β-Si3N4(0001), surface coverage 6.0 NH2 nm⁻² and 6.0 NH nm⁻², reaction N-H* + SiMe2(NMe2)2 → N-SiMe(NMe2)2* + CH4 (first ligand exchange), 1.50 nm² cell | ωB97M-V//r²SCAN+rVV10 with a CCSD(T) cluster correction (remark: r2SCAN+rVV10 missed its lab check on barriers) | activation barrier (from the adsorbed state): 2.71 eV | transition-state energy (relative to the separated reactants): 2.07 eV | reverse barrier (from the adsorbed products): 3.51 eV | overall barrier (largest rise from any state to a later one, desorption included): 2.71 eV
H-terminated Si(111) with one H per top-layer Si atom, etch step (*Si)3SiH + HF(g) + NH3(g) → (*Si)3SiF + H2(g) + NH3(g) (HF replacing H, with NH3 as the proton's relay), 1.15 nm² cell | RPBE//r²SCAN+rVV10 (remark: r2SCAN+rVV10 missed its lab check on barriers) | activation barrier (from the adsorbed state): 0.97 eV | transition-state energy (relative to the separated reactants): 0.61 eV | reverse barrier (from the adsorbed products): 1.47 eV
hydrogen-covered Si(001)-(2×1) surface, apart from the reaction site, with one arsenic atom in the nearest equivalent top-layer site that has no bond to the reaction site, reaction Si2H6(g) → SiH3* + SiH3* (dissociative adsorption) at the two atoms of one dimer (bare Si and bare Si), no H on As, 2.36 nm² cell | rev-vdW-DF2//r²SCAN+rVV10 (remark: r2SCAN+rVV10 missed its lab check on barriers) | activation barrier (from the adsorbed state): 0.53 eV | transition-state energy (relative to the separated reactants): 0.08 eV | reverse barrier: 2.59 eV | overall barrier (largest rise from any state to a later one): 0.53 eV
Pt(111) with its terrace covered by 3.7 F per nm², etch step *PtF2 + *F → PtF3(g) (the Pt is an adatom, and takes F from the terrace), 1.07 nm² cell | rev-vdW-DF2//r²SCAN+rVV10 (remark: not checked against measurements; its electronic state is in doubt) | activation barrier: 0.74 eV | reverse barrier (from the adsorbed products): 1.04 eV
model SiOCH: methylated a-SiO2, 2.8 Si-CH3 nm⁻², 1.4 OH nm⁻², reaction BuCHCH2 → C6H12(CH3)* (in which the surface's Si-C bond parts, with what it took from the surface in brackets; BuCHCH2 = 1-hexene), 1.45 nm² cell | HSE06-D3(BJ)//r²SCAN+rVV10 (remark: r2SCAN+rVV10 missed its lab check on barriers; one patch of a glass that a learned potential made; the slab may have a lower form) | activation barrier (from the adsorbed state): 3.78 eV | transition-state energy (relative to the separated reactants): 3.01 eV
clean (110) surface of tungsten, reaction Si(nPr)(OMe)3 → C6H15O3Si* + H* (by C-H scission; Si(nPr)(OMe)3 = trimethoxy(propyl)silane), 1.13 nm² cell | optB88-vdW//r²SCAN+rVV10 (remark: r2SCAN+rVV10 missed its lab check on barriers; the adsorbed molecule has a nearly broken bond) | activation barrier (from the adsorbed state): 0.56 eV
Ge(110) surface with each topmost Ge atom bonded to one H atom, etch step (*Ge)(*GeH)2GeH + MeOH(g) → (*Ge)(*GeH)2Ge(OCH3) + H2(g) (MeOH replacing H), 1.36 nm² cell | r²SCAN+rVV10 (remark: this method missed its lab check on barriers) | activation barrier (from the adsorbed state): 1.71 eV | transition-state energy (relative to the separated reactants): 1.48 eV | reverse barrier (from the adsorbed products): 1.67 eV | overall barrier (largest rise from any state to a later one, desorption included): 1.71 eV
otherwise H-covered 4H-SiC(000-1) with bilayer steps, reaction SiH2(g) + CH3* → CH2(SiH3)* (insertion in a surface bond) at a surface Si atom at a step's edge, a neighbouring Si bears H, 2.62 nm² cell | ωB97M-V//r²SCAN+rVV10 with a CCSD(T) cluster correction (remark: not checked against measurements) | activation barrier (from the adsorbed state): 1.11 eV | reverse barrier: 3.15 eV
bare TiN(100) slab, reaction Ru(tmm)(CO)3 → Ru(tmm)(CO)2* + CO* (Ru(tmm)(CO)3 = tricarbonyl(trimethylenemethane)ruthenium) at a full inhibitor layer of ethanethiol (bound by EtSH → C2H5S* + ½ H2; 5.0 per nm²), 1.78 nm² cell | optB88-vdW//r²SCAN+rVV10 (remark: not checked against measurements; a higher saddle may lie on the way; from a constrained structure, not a true saddle; its electronic state is in doubt) | activation barrier (from the adsorbed state): 1.85 eV
bare RuO2(110), reaction aniline → C6H6N* + H* (by C-H scission), 1.18 nm² cell | optB88-vdW//r²SCAN+rVV10 (remark: r2SCAN+rVV10 missed its lab check on barriers; its electronic state is in doubt; r2SCAN+rVV10's magnetism here may be an artefact) | activation barrier (from the adsorbed state): 0.69 eV | transition-state energy (relative to the separated reactants): -1.78 eV
otherwise H-terminated Si(110), reaction CH3* + H* → CH4(g) (recombinative desorption) at two bonded surface atoms (Si-CH3 and Ge-H), 1.25 nm² cell | HSE06-D3(BJ)//r²SCAN+rVV10 with a ωB97M-V cluster correction (remark: r2SCAN+rVV10 missed its lab check on barriers; a higher saddle may lie on the way) | activation barrier: 2.91 eV | reverse barrier (from the adsorbed products): 1.49 eV
clean (111) surface of copper, reaction 2 C6H5S* → (C6H5S)2 at a full inhibitor layer of benzenethiol (bound by PhSH → C6H5S* + ½ H2; 5.4 per nm²), 1.48 nm² cell | rev-vdW-DF2//r²SCAN+rVV10 (remark: r2SCAN+rVV10 missed its lab check on layers' densities and losses; from a constrained structure, not a true saddle) | activation barrier: 1.60 eV
hydrogenated amorphous silicon carbonitride (SiCN:H) with 39% H (modelled as Si36N22C28H54), reaction Si-N + HBr → Si-Br + H-N of one molecule with one Si-N bond, at the bond with the lowest transition state found | PBE0-D3(BJ) on r²SCAN+rVV10 geometries (remark: barely checked against measurements; the glass is a bond-switching model; probably about 0.2 eV too low, to judge by coupled cluster on molecules) | activation barrier (from the molecule's lowest state beside the bond): 0.32 eV
Cu2O(100) with 5.6 bridging OH/nm² (model of native copper oxide), reaction RuCpEt(CO)2 → Ru(C5H5)Et(CO)* + CO (RuCpEt(CO)2 = dicarbonyl(cyclopentadienyl)(ethyl)ruthenium), 1.43 nm² cell | HSE06-D3(BJ)//r²SCAN+rVV10 (remark: r2SCAN+rVV10 missed its lab check on barriers; a lower path may exist) | activation barrier (from the adsorbed state): 1.85 eV | transition-state energy (relative to the separated reactants): 0.93 eV
clean iridium (111) surface, reaction AlCl3 → AlCl2* + Cl* (dissociative adsorption), 1.02 nm² cell | r²SCAN+rVV10 (remark: this method missed its lab check on barriers) | activation barrier (from the adsorbed state): 0.34 eV | transition-state energy (relative to the separated reactants): -1.92 eV | reverse barrier: 0.13 eV
bare GaAs(110) slab, etch step HCl(g) → Cl (on 1 Ga) + H (on 1 As) (HCl splitting its H-Cl bond, starting over Ga and As), 1.35 nm² cell | RPBE//r²SCAN+rVV10 (remark: not checked against measurements; a barrierless path may exist; a lower path may exist) | activation barrier (from the adsorbed state): 0.47 eV | transition-state energy (relative to the separated reactants): 0.56 eV | reverse barrier: 1.29 eV | overall barrier (largest rise from any state to a later one): 0.56 eV